Computed values

[r2SCAN, of the electrons alone, at long wavelengths] V(AsO3)(O2) (Cc): refractive index = 1.923, birefringence = 0.328
[r2SCAN+rVV10] CuPd2Te2 (C2): density = 8.55 g/cm³, cohesive energy = 3.84 eV/atom, states at Fermi level = 0.578 per eV per atom
[DFT-r2SCAN] BaMo₂O₇ (Cc): formation energy = -2.46 eV/atom
[r2SCAN+rVV10] AgZn2InSe4 (P3m1): density = 6.18 g/cm³, energy above competing phases = 35 meV/atom, cohesive energy = 3.13 eV/atom
[r2SCAN+rVV10] AgCuSF₆ (P1): formation energy = -1.54 eV/atom
[r2SCAN+rVV10] CuNbO₂(CO₃) (P2₁): formation energy = -1.81 eV/atom
[HSE06 with spin-orbit coupling] Be₄Ge₅Sb₆Te (F4̄3m): band gap by HSE06 with spin-orbit coupling = 0.09 eV, inversion energy by HSE06 (negative if inverted) = 0.09 eV
[r2SCAN+U] Fe17O24 (Cm): net magnetic moment = 0.78 μB/atom
[r2SCAN+U] Li36Ni9Ge2O31 (C2): density = 3.35 g/cm³, energy above competing phases = 43 meV/atom
[DFT-r2SCAN] CrGe₃ (Cmmm): formation energy = 0.04 eV/atom
[DFT-r2SCAN] CsPdF4 (C2/c): net magnetic moment = 0.00 μB/atom
[r2SCAN+rVV10] YC (Pna2₁): formation energy = -0.45 eV/atom